Computed values

Task: estimate the HSE06 ΔSCF on r²SCAN geometries result for an In atom (with a share of the trapped electrons; neighbours O at 2.08, 2.11, 2.14 and 2.15 Å; nearest metal In at 2.96 Å; 1.88 Å from the defect) at an O vacancy (charge 0; the missing O was bonded to 3 In; nearest metals In at 1.7 Å, In at 1.9 Å, In at 2.0 Å, Zn at 3.1 Å and Zn at 3.4 Å) in a-InGaZnO4 at a low density of 4.75 g/cm³ (remark: not checked against measurements; a learned potential made the glass).
Answer: core-level In 3d binding-energy shift (relative to its element's mean in the defect-free film) -0.49 eV